Computed values

Q: What does rev-vdW-DF2 on r2SCAN+rVV10 geometries give for free-standing monolayer 1H-MoS2 with one Re_Mo substitutional defect and one adsorbed Sn atom (remark: the same calculation in r2SCAN+rVV10 missed its lab check; a lower state that displaces an atom of the sheet isn't counted)?
A: The Eb at the lowest-energy site, relative to the free atom (positive = bound) is 1.30 eV and the lowest-energy-site energy with respect to an adatom on the pristine monolayer is -0.09 eV.

Task: estimate the ωB97M-V//r2SCAN+rVV10 result for NH2 adsorbed on β-Si3N4(10-10) with 4.5 NH2 and 4.5 NH per nm² (coverage 0.76 per nm², intact) (remark: not checked against measurements).
Answer: E_slab+ads − E_slab − E_ads,free -0.37 eV

Q: What does r2SCAN-D4//ωB97X-D3(BJ) give for the gas-phase abstraction Cu(hfac)(vtms) + H → Cu(Si(CH2)(CH3)2(CHCH2))(hfac) + H2 (hfac: hexafluoroacetylacetonate, vtms: vinyltrimethylsilane, SiC5H12) (remark: the same calculation in ωB97M-V missed its lab check on activation energies)?
A: The enthalpy of activation at 298 K (doublet pathway, from separated reactants) is 7.6 kJ mol⁻¹.

Task: estimate the r2SCAN result for vacancy-compensated Ba-doped HfO2 (monoclinic, P21/c) with 6.25% Ba on cation sites and 3.12% vacancies on O sites (clamped to the polar phase's (111) plane at +2% biaxial strain, in its own lowest orientation, one quasi-random Hf30Ba2O62 cell) (remark: not checked against measurements; the monoclinic phase is strongly distorted).
Answer: mean static dielectric constant at fixed strain 25.8, static permittivity normal to the film at fixed strain, with its long axis at about 55° to the film's normal, its twofold axis at about 55° to the film's normal and the normal within its acute angle 20.7, mean high-frequency relative permittivity 4.44, lowest principal static κ at fixed strain 18.0, middle eigenvalue of the static dielectric tensor at fixed strain 23.2 and largest principal static dielectric constant at fixed strain 36.2

Q: What does binary-encounter-Bethe (BEB) theory on G0W0 levels//ωB97X-D3(BJ) give for gaseous P(SH)3 (name: tris(sulfanyl)phosphine) (remark: not checked against measurements)?
A: The Maxwell-averaged electron ionisation rate coefficient ⟨σv⟩ at Te = 2 eV is 7.4e-16 m³/s, the Maxwell-averaged electron ionisation rate coefficient ⟨σv⟩ at Te = 3 eV is 5.3e-15 m³/s, the Maxwell-averaged electron ionisation rate coefficient ⟨σv⟩ at Te = 5 eV is 3e-14 m³/s and the Maxwell-averaged electron ionisation rate coefficient ⟨σv⟩ at Te = 10 eV is 1.4e-13 m³/s.

Task: estimate the transition-state theory on rev-vdW-DF2//r2SCAN+rVV10 result for the reaction F* + H* → HF(g) (recombinative desorption) at an adatom and the nearest rest atom (Ge-F and Sn-H) on otherwise clean Ge(111)-2×2 with adatoms (1.66 nm² cell) (remark: r2SCAN+rVV10 missed its lab check on barriers).
Answer: log10[k(300 °C)/s⁻¹] 5.2, log10[k(400 °C)/s⁻¹] 6.4 and log10[k(500 °C)/s⁻¹] 7.3

Q: What does HISS + transition-state theory with a kT/h prefactor give for a Si dangling bond (backed by two Si and one Ge) near the interface of HfO2/SiO2 on Si0.75Ge0.25(001) strained to Si (0.4 Å into the Si0.75Ge0.25 from interface 1, the upper (001) face of Si0.75Ge0.25 against SiO2, total charge 0, reaction: Si-H + HF → Si-F + H2) (remark: one path at one site in one model; the molecule starts bonded to another atom; not checked against measurements)?
A: The log10(kf/s⁻¹) with zero-point energy correction at 125 °C is -17.1 and the log10(kf/s⁻¹) with zero-point energy correction at 400 °C is -4.6.

Q: What does r2SCAN+rVV10//rev-vdW-DF2 give for CO adsorbed on Al/Ir-terminated IrAl(110) precovered with 4.9 I per nm² (1.02 nm² cell) (remark: the same calculation in rev-vdW-DF2 missed its lab check on clean surfaces)?
A: The chemisorption or physisorption energy (negative if bound) is -2.09 eV and the shift in adsorption energy vs. the clean surface (positive if weaker) is 0.33 eV.

Task: estimate the r2SCAN+rVV10 result for the etch step (*O)Si(OH)3 + H2O(g) + NH3(g) → *OH + NH3(g) + Si(OH)4(g) (H2O breaking the last Si-O back bond, with NH3 as the proton's relay; once the site has reacted with 2 H2O) on amorphous SiO2 with 4.1 OH per nm² (at the Si that starts bonded to O at 1.60, O at 1.61, O at 1.63 and O at 1.64 Å, whose 1.63 Å bond breaks, 1.45 nm² cell) (remark: not checked against measurements; one patch of a glass that a learned potential made; one site of one small amorphous model; the reference surface relaxed to a lower form; the surface is metastable, as it has a lower form).
Answer: co-adsorption energy of the two reactant molecules (negative if bound) -1.54 eV, reaction energy from separated reactants to separated products 0.89 eV, reaction energy from separated reactants to separated products at the most favorable site found 0.76 eV, reaction energy from separated reactants to adsorbed products -1.22 eV and desorption energy E_des of both gas-phase products 2.11 eV

Task: estimate the HSE06 ΔSCF on r2SCAN geometries result for the S–vacancy complex (S_C–V_C) in C (Fd-3m, No. 227) (charge -2, atom: S with 6 C at 2.00 Å, part of the defect) (remark: such values missed their lab check, which had only other elements; one k-point can split like atoms by about 0.3 eV).
Answer: S 2p core-level shift with respect to S_C in the +2 charge state -7.95 eV

Q: What does PBEsol ΔSCF on r2SCAN+rVV10 geometries give for a C atom (in C8H19N2OW; bonded to N and 3 C; one of 2 alike) of the adsorbed product of the step O-W(NtBu)2(NMe2)* + H2O → O-W(NtBu)2(OH)* + HNMe2 (earlier: W(NtBu)2(NMe2)2 binds at O-H and loses NMe2 as HNMe2) on OH-terminated m-HfO2(-111) (terminal OH: 2.3 nm⁻², bridging OH: 2.3 nm⁻²) (coverage 0.76 per nm²) (remark: its lab check passed, but had no case like this; the product may have lower forms)?
A: The C 1s binding energy (referenced to the vacuum level of the adsorbate-free surface, calibrated to one measured line) is 291.01 eV.

Task: estimate the RPBE result for a threefold-coordinated Ga atom with one dangling bond and three As neighbours, near the interface between Al2O3 and In0.5Ga0.5As(110) (1.2 Å into the In0.5Ga0.5As from interface 1, the upper (110) face of In0.5Ga0.5As against Al2O3, total charge 0, reaction: Ga-H → bare Ga + H in a nearby bond) (remark: one path at one site in one model; the bonds that change differ from those named; an end point may not be fully relaxed; the path dips below its end; not checked against measurements).
Answer: reverse reaction barrier 0.40 eV and reaction energy 0.90 eV

Q: What does rev-vdW-DF2//r2SCAN+rVV10 give for the reaction 1/2 N2(g) → N(surface) on N-covered Al(100) at a coverage of 0.8 N atoms/nm², starting from the clean surface (1.27 nm² cell) (remark: r2SCAN+rVV10 missed its lab check; a rebuilt layer, which a real surface needn't reach)?
A: The cumulative average reaction energy up to this coverage, starting from zero is -1.23 eV.

Q: What does r2SCAN give for Ge at an Ta site in a-Ir45Ta55 (mean over sites) (remark: not checked against measurements; a learned potential made the glass; only 2 sites gave a value)?
A: The substitution energy with bulk Ge and bulk Ta as reference states is 0.03 eV.

Task: estimate the PBEsol on r2SCAN geometries result for interstitial Sn in amorphous Si4O5N2 (charge 0, mean over cells' lowest sites) (remark: not checked against measurements; a learned potential made the glass).
Answer: formation energy in the Sn-rich limit (bulk Sn reference) 1.38 eV and solution energy relative to an isolated Sn atom -2.19 eV

Task: estimate the HSE06 on r2SCAN+rVV10 geometries result for Y/Nb co-doped tetragonal HfO2 (P42/nmc) with 6.25% Y and 6.25% Nb on the cation sites (clamped to the polar phase's (001) plane at 0% biaxial strain, in its own lowest orientation, one quasi-random Hf28Y2Nb2O64 cell) (remark: not checked against measurements).
Answer: highest occupied state relative to that of the polar Pca2_1 film (anion alignment) -0.12 eV and CBM position referenced to the CBM of the polar Pca21 film, using anion alignment 0.12 eV

Task: estimate the r2SCAN+rVV10 result for a surface Co atom (bonded to H and 7 Si, and to C of the adsorbate; 0.4 Å below the adsorbate-free surface's top heavy atom) beside intact adsorbed NiCp2 on uncovered (111) face of CoSi2 with a terminal silicon–cobalt–silicon trilayer (coverage 0.91 per nm²) (remark: partly dissociated, with a bond stretched by over 18%).
Answer: Co–H bond length 1.70 Å, d_min(Co–Si) 2.28 Å, largest bond length d(Co–Si) 2.42 Å and substrate–adsorbate bond distance d(Co–C) 2.19 Å

Q: What does transition-state theory on r2SCAN+rVV10 give for the etch step (*Ge)SiH2(OH) + HCl(g) → *GeH + SiH2Cl(OH)(g) (HCl breaking the last Si-Ge back bond) on Ge(111) with a monolayer of H (one on each outermost Ge atom) (1.25 nm² cell) (remark: this method missed its lab check on barriers)?
A: The log base 10 of the number of barrier crossings per second per open site from the gas at 25 °C and 1 Torr is -14.0, the log base 10 of the number of barrier crossings per second per open site from the gas at 250 °C and 1 Torr is -7.0, the log base 10 of the number of barrier crossings per second per open site from the gas at 600 °C and 1 Torr is -3.1, the log10(k/s⁻¹) for barrier crossing from the adsorbed state at 25 °C is -8.6, the log10(k/s⁻¹) for barrier crossing from the adsorbed state at 250 °C is 0.3 and the log10(k/s⁻¹) for barrier crossing from the adsorbed state at 600 °C is 5.0.

Task: estimate the RPBE//rev-vdW-DF2 result for the reaction Ru(acac)3* → Ru(CH3C(O)CHC(CH2)O)(acac)2* + H* on Ru(0001) precovered with 15.7 Zn per nm² (1.59 nm² cell, acac: acetylacetonate) (remark: the reactant is unbound in this method, so this means little).
Answer: intrinsic activation energy of the surface step, from the adsorbed reactant 3.10 eV

Q: What does LAK on r2SCAN geometries give for an H atom (neighbours Zn at 1.54 Å (which has 3 O), In at 2.03 Å (4 O); nearest O at 2.34 and 2.77 Å) at an O vacancy with one H 2.6 Å away (charge -1; as H on metal; the missing O was bonded to 2 In and 2 Zn; the metals nearest to the vacant site are In at 1.6 Å, In at 1.9 Å, Zn at 2.6 Å, Zn at 2.7 Å and Zn at 2.9 Å) in amorphous indium gallium zinc oxide with an atomic ratio of In:Ga:Zn = 5:1:6 (remark: such values missed their lab check, which had only other elements; a learned potential made the glass; it may ionize in a larger cell; metals trap two of the electrons, and in HSE06 such forms are almost never as stable as charge +1)?
A: The ²H quadrupolar coupling constant (C_Q) is 0.086 MHz and the η (EFG) is 0.21.

Q: What does r2SCAN give for vacancy-mediated Be diffusion in TaN (P-62m, No. 189) (on Ta's site, paired with a vacancy of Ta) (remark: not checked against measurements; may not be converged with the cell's size)?
A: The impurity–vacancy binding energy (positive if attractive) is 0.43 eV.

Q: What does LDA give for polar orthorhombic (Pca21) HfO2 with Y on 12.5% of the cation sites and Mo on 6.25% of the cation sites (stress-free, one quasi-random Hf26Y4Mo2O64 cell, uniform polarization reversal through the tetragonal structure) (remark: not checked against measurements; probably an upper bound)?
A: The barrier height for polarization switching is 38.4 meV per formula unit.

Q: What does r2SCAN on HSE06 geometries give for In on Sn's site next to interstitial H in rutile SnO2 (P42/mnm) (charge +1, spin 1/2, about C1 symmetry, nucleus: Sn with 6 O at 2.04 to 2.09 Å, 4.91 Å from the atom with the most spin) (remark: the isotropic part lacks core polarization)?
A: The isotropic component of the tin-119 hyperfine tensor is 25.5 MHz and the ¹¹⁹Sn dipolar hyperfine coupling T (A∥ = a_iso + 2T) is -0.48 MHz.

Task: estimate the optB88-vdW//rev-vdW-DF2 result for WO2 adsorbed on the Si-terminated (112) surface of tetragonal WSi2 precovered with Si at 16.9 nm⁻² (1.24 nm² cell) (remark: the same calculation in rev-vdW-DF2 missed its lab check on clean surfaces; the surface itself rearranges; an adsorbed state may be short-lived; the layer has a lower arrangement that the search missed).
Answer: chemisorption or physisorption energy (negative if bound) -4.78 eV

Task: estimate the PBEsol on HSE06 geometries result for Ca on Al's site in wurtzite AlN (P63mc) (charge +1, spin 1, about Cs symmetry, nucleus: Al with 4 N at 1.85 to 1.91 Å, 1.91 Å from the atom with the most spin, mean of 2 alike).
Answer: ²⁷Al CQ 4.84 MHz and site spin magnetisation (Voronoi-cell integration) -0.001 electrons

Q: What does RPBE-D3//r2SCAN+rVV10 give for SF6/In0.5Ga0.5As(110), clean surface (coverage 0.69 per nm², intact) (remark: the same calculation in r2SCAN+rVV10 missed its lab check; the alloy is an ordered stand-in; at best metastable, as a reacted form is lower in r2SCAN+rVV10)?
A: The E_slab+ads − E_slab − E_ads,free is -0.19 eV.

Q: What does PBEsol on rescaled r2SCAN geometries give for the Cu–Cu solute pair (both atoms on Mo lattice sites) in Mo (Im-3m, No. 229) (108-site supercell, 4.44 Å apart, on lattice sites 4.46 Å apart, sharing 2 host neighbours) (remark: the same calculation in r2SCAN missed its lab check on indium's pairs in Cu and Ag)?
A: The Eb (positive if bound) is 0.014 eV.

Q: What does rev-vdW-DF2//r2SCAN+rVV10 give for the reaction Hf(Me2amd)2* + F* + H(Me2amd)(g) → Hf(Me2amd)3* + HF(g) (Me2amd = N,N'-dimethylacetamidinate) at a top Hf atom (originally bonded to 6 F; already out on the surface, 6.3 Å from its lattice site) on fluorinated monoclinic HfO2(-111), with 18.3 F per nm² (in a rebuilt form of the surface, 1.31 nm² cell) (remark: not checked against measurements; includes a rearrangement of the surface; the surface has many rebuilt forms, and lower ones may exist; the surface is metastable, as it has a lower form)?
A: The reaction energy of the ligand's uptake is 0.60 eV.

Q: What does PBEsol give for the band of the C-H stretch of CH bonded to two C and Cu (4 modes per cell) at the reacting site after the step RuCp2 → Ru(C5H5)* + C5H5* on bare Cu(111) (0.9 nm² cell) (remark: the product may have lower forms)?
A: The avg. bond length (stretching bonds) is 1.094 Å.

Task: estimate the r2SCAN ΔSCF result for an In atom (with a share of the trapped electrons; neighbours O at 2.14, 2.16, 2.27 and 2.35 Å; nearest metal Zn at 2.67 Å; 1.74 Å from the defect) at an O vacancy (charge 0; the missing O was bonded to 2 In and 1 Zn; nearest metals Zn at 1.6 Å, In at 1.7 Å, In at 1.8 Å, In at 3.3 Å and Zn at 3.6 Å) in non-crystalline In-Zn oxide of metal composition In:Zn = 1:2 (remark: not checked against measurements; a learned potential made the glass).
Answer: In 3d XPS binding energy shift vs. the mean over In atoms in the defect-free film 0.01 eV

Task: estimate the r2SCAN result for an O atom (bonded to 4 In; 3.12 Å from the defect) at interstitial H (charge -1; as a hydroxyl; nearest metals Zn at 2.4 Å, In at 2.6 Å, In at 2.9 Å, In at 3.0 Å and In at 3.0 Å) in non-crystalline In-Zn oxide of metal composition In:Zn = 5:1 (remark: such values missed their lab check; a learned potential made the glass; the structure isn't a minimum in HSE06; it may ionize in a larger cell; metals trap two of the electrons, and in HSE06 such forms are almost never as stable as charge +1; includes a lasting rearrangement of the glass).
Answer: ¹⁷O quadrupole coupling C_Q (eQV_zz/h) -1.96 MHz and η (EFG) 0.34

Q: What does HSE06 give for B on Si's site next to S on C's site in 4H-SiC (P63mc) (in its lowest form at each charge) (remark: not checked against measurements)?
A: The P_min (q = +1, EF at VBM), lowest principal value of the elastic dipole tensor Pij (P > 0 for expansion) is -0.6 eV, the intermediate principal value of the elastic dipole tensor (positive = expansive) for charge state +1, Fermi level at the VBM is 3.4 eV and the largest principal value of the elastic dipole tensor in charge state +1 with the Fermi level at the VBM (positive for lattice expansion) is 6.8 eV.